Computed values

r2SCAN+rVV10 shifted to the HSE06 gap predicts that Na<sub>2</sub>Y<sub>2</sub>PaS<sub>6</sub> [C2/m] has a calculated optical absorption onset relative to E<sub>g</sub> of 0.06 eV, a direct optical absorption onset E<sub>onset</sub> at 10 μm⁻¹ of 4.65 eV, a coefficient of direct absorption for 589 nm light of 6.4 per μm and an ideal solar cell efficiency for a 0.5 μm thick absorber with direct absorption only of 21.4 %.